{"formula": "amorphous InGaZnO4 of low density (4.75 g/cm³)", "case": "O atom (bonded to 2 In and 1 Zn at 1.97 to 2.15 Å), defect-free, quenched sample 3", "xc": "r2SCAN", "remark": "such values missed their lab check; a learned potential made the glass", "oxygen-17 quadrupolar coupling C_Q [MHz]": 6.44, "EFG asymmetry parameter η": 0.55}
{"formula": "amorphous oxide with a metal composition of In:Ga:Zn = 2:1:1", "case": "O atom (bonded to 2 Ga and 1 Zn; to 1 In, 2 Ga and 1 Zn without the defect; 2.75 Å from the defect) at an O vacancy holding one H (charge +1; as H on metal; the missing O was bonded to 2 Ga and 1 Zn; nearest metals Ga at 1.9 Å, Zn at 1.9 Å, Ga at 2.4 Å, Ga at 2.4 Å and Ga at 3.4 Å)", "xc": "LAK on r2SCAN geometries", "remark": "such values missed their lab check; a learned potential made the glass", "oxygen-17 quadrupolar coupling C_Q [MHz]": -3.26}
{"formula": "amorphous oxide with a metal composition of In:Ga:Zn = 4:1:1", "case": "O atom (bonded to 2 In and 1 Ga; 3.26 Å from the defect) at interstitial H (charge -1; as a hydroxyl; nearest metals In at 2.4 Å, Zn at 2.6 Å, In at 2.8 Å, In at 2.8 Å and In at 3.1 Å)", "xc": "HSE06 on r2SCAN geometries", "remark": "such values missed their lab check; a learned potential made the glass; metals trap two of the electrons, and in HSE06 such forms are almost never as stable as charge +1; includes a lasting rearrangement of the glass; the sign means little, as η is near 1", "oxygen-17 quadrupolar coupling C_Q [MHz]": 5.13}
{"formula": "amorphous In-Zn oxide (In:Zn = 5:1)", "case": "O atom (bonded to 4 In; 2.63 Å from the defect) at interstitial H (charge -1; as H on metal; nearest metals In at 1.9 Å, In at 2.0 Å, In at 2.7 Å, In at 2.9 Å and In at 3.4 Å)", "xc": "r2SCAN", "remark": "such values missed their lab check; a learned potential made the glass; usually not the lowest form at this charge; includes a lasting rearrangement of the glass", "oxygen-17 quadrupolar coupling C_Q [MHz]": 2.88, "EFG asymmetry parameter η": 0.84}